Calculated properties

With r2SCAN, we obtain for α-Ta2C a lowest optical phonon at the zone centre (negative if imaginary) of 123.8 cm⁻¹.